Calculated properties

Formula; Symmetry; System; Theory; Result; experiment
CsBrF2; Pnnm, No. 58; -; r²SCAN; "lattice constant a 5.871 Å; lattice constant b 7.702 Å; lattice constant c 4.917 Å; density 3.746 g/cm³; mean distance to the nearest neighbour 2.246 Å; shortest distance from F to its first shell of neighbours 1.973 Å"; -
Ga4Sn; C2/m, No. 12; -; PBEsol; "lattice constant a 7.771 Å; lattice constant b 4.314 Å; lattice constant c 6.368 Å; density 6.393 g/cm³; mean distance to the nearest neighbour 2.663 Å; β of the conventional cell 104.6 °"; -
Mg2Y6Ga3Si; I4mm, No. 107; -1.6% (001) biaxial strain; r²SCAN; "lattice constant a 5.056 Å; lattice constant c 22.26 Å; density 4.781 g/cm³; mean distance to the nearest neighbour 3.085 Å; shortest distance from Y to its first shell of neighbours 3.032 Å; longest distance from Y to its first shell of neighbours 3.575 Å"; -
Sr2OTe; P4/nmm, No. 129; -; r²SCAN; "lattice constant a 4.790 Å; lattice constant c 9.544 Å; mean distance from the Sr site to its first shell of neighbours 2.490 Å"; -
SnGe; Pmm2; -; r²SCAN; "lattice constant a 4.327 Å; lattice constant b 4.336 Å; lattice constant c 12.30 Å; density 5.508 g/cm³; mean distance to the nearest neighbour 2.626 Å"; -
CuGa3P2Se2; P-4m2; -; HSE06; "lattice constant a 3.894 Å; lattice constant c 11.21 Å; density 4.812 g/cm³; mean distance to the nearest neighbour 2.388 Å"; -
MgZrZn; P4/nmm; +3.6% biaxial strain in the (001) plane; r²SCAN; "lattice constant a 3.234 Å; lattice constant c 11.21 Å; density 5.126 g/cm³; mean distance to the nearest neighbour 2.835 Å; shortest distance from Zr to its first shell of neighbours 2.906 Å; longest distance from Zr to its first shell of neighbours 3.234 Å"; -
Sb2S2Se; R-3m, No. 166; -2.25% (0001) biaxial strain; HSE06+D3; "lattice constant a 3.819 Å; lattice constant c 29.32 Å; density 5.199 g/cm³; mean distance to the nearest neighbour 2.692 Å; shortest distance from Se to its first shell of neighbours 2.938 Å; longest distance from Se to its first shell of neighbours 2.938 Å"; -
In2Te; C2/m, No. 12; -; PBEsol; "lattice constant a 12.94 Å; lattice constant b 4.348 Å; lattice constant c 6.279 Å; density 6.717 g/cm³; mean distance to the nearest neighbour 3.044 Å; β of the conventional cell 90.72 °"; In2Te (phase not stated): density = 6.47 g/cm³
Ag3TlTiS4; P-43m, No. 215; -; r²SCAN; "lattice constant a 6.159 Å; density 5.005 g/cm³; mean distance to the nearest neighbour 2.469 Å; mean distance from Ag to its 4 nearest neighbours 2.567 Å"; -
MgHfIrGa; F-43m, No. 216; -; r²SCAN; "lattice constant a 6.439 Å; density 11.56 g/cm³; mean distance to the nearest neighbour 2.788 Å"; -
Lu2RuNi3; R-3m, No. 166; -; r²SCAN; "lattice constant a 4.958 Å; lattice constant c 12.68 Å; density 11.57 g/cm³; mean distance to the nearest neighbour 2.636 Å; shortest distance from Ru to its first shell of neighbours 2.552 Å; longest distance from Ru to its first shell of neighbours 2.552 Å"; -
Mg2AgInSe4; Cm, No. 8; -; HSE06; "lattice constant a 15.55 Å; lattice constant b 4.261 Å; lattice constant c 7.418 Å; density 4.466 g/cm³; mean distance to the nearest neighbour 2.569 Å; β of the conventional cell 117.4 °"; -
15R-zinc sulfide; -; -; r²SCAN; "lattice constant a 3.806 Å; lattice constant c 46.79 Å; density 4.136 g/cm³; mean distance to the nearest neighbour 2.333 Å"; "a = 3.82, c = 46.8 Å (15R, hexagonal axes); ZnS (phase not stated): density = 4.1 g/cm³ (Ag-activated, small amount)"
BeZnSe2; R3m, No. 160; +3% uniaxial deformation along [0001]; r²SCAN; "lattice constant a 3.808 Å; lattice constant c 19.41 Å; density 4.748 g/cm³; mean distance to the nearest neighbour 2.314 Å; shortest distance from Zn to its first shell of neighbours 2.413 Å; longest distance from Zn to its first shell of neighbours 2.480 Å"; -
PtPd2; P-3m1, No. 164; -; r²SCAN; "lattice constant a 2.761 Å; lattice constant c 6.816 Å; density 15.05 g/cm³; mean distance to the nearest neighbour 2.757 Å; shortest distance from Pd to its first shell of neighbours 2.755 Å; longest distance from Pd to its first shell of neighbours 2.786 Å"; -
AgCuZnGeTe4; I-4; -0.75% biaxial strain in the (001) plane; r²SCAN; "lattice constant a 6.084 Å; lattice constant c 12.40 Å; density 5.932 g/cm³; mean distance to the nearest neighbour 2.604 Å; shortest distance from Te to its first shell of neighbours 2.554 Å; longest distance from Te to its first shell of neighbours 2.737 Å"; -
Ba3Sn2O7; Cmmm, No. 65; -; r²SCAN; "lattice constant a 4.161 Å; lattice constant b 22.31 Å; lattice constant c 4.072 Å; density 6.690 g/cm³; mean distance to the nearest neighbour 2.252 Å; shortest distance from Ba to its first shell of neighbours 2.818 Å"; -
Ba2AuO2Cl; R-3m, No. 166; -; r²SCAN; "lattice constant a 4.318 Å; lattice constant c 28.99 Å; density 5.737 g/cm³; mean distance to the nearest neighbour 2.413 Å; shortest distance from Cl to its first shell of neighbours 3.340 Å; longest distance from Cl to its first shell of neighbours 3.771 Å"; -
K4Na2PSb; P-6m2; -; HSE06; "lattice constant a 5.435 Å; lattice constant c 10.68 Å; density 2.158 g/cm³; mean distance to the nearest neighbour 3.274 Å"; -
HgMn3STe3; C2, No. 5; -; PBEsol; "lattice constant a 8.557 Å; lattice constant b 12.14 Å; lattice constant c 4.241 Å; density 5.880 g/cm³; mean distance to the nearest neighbour 2.514 Å; β of the conventional cell 90.71 °"; -
Cr4N; Cmmm, No. 65; at a pressure of 2.5 GPa; r²SCAN; "lattice constant a 5.511 Å; lattice constant b 6.822 Å; lattice constant c 2.719 Å; density 7.212 g/cm³; mean distance to the nearest neighbour 1.918 Å; shortest distance from N to its first shell of neighbours 1.912 Å"; -
ordered CaHf0.5Zr0.5Sb0.5P1.5; Pm, No. 6; at a pressure of 1 GPa; r²SCAN; "lattice constant a 6.802 Å; lattice constant b 3.900 Å; lattice constant c 7.153 Å; density 5.207 g/cm³; mean distance to the nearest neighbour 2.723 Å; shortest distance from Hf to its first shell of neighbours 2.608 Å"; -
TaWMo2P4; Pmm2, No. 25; -; r²SCAN; "lattice constant a 3.251 Å; lattice constant b 6.439 Å; lattice constant c 5.641 Å; density 9.570 g/cm³; mean distance to the nearest neighbour 2.463 Å"; -